First-principles data

H/Si(100)-(2×1) at 1 ML coverage (one H on each dimerized Si), band of the bend of CH bonded to two C and Ru (mixed with the C-C stretch of CH bonded to two C and Ru; the 3rd highest in wavenumber of 6 such; 2 modes per cell) at the reacting site after the step Si-H* + RuCp2 → Si-Ru(C5H5)* + CpH, computational cell 1.2 nm² in area; PBEsol (remark: not checked against measurements; the product may have lower forms); infrared intensity (per cell, field normal to the surface) 0.0 km/mol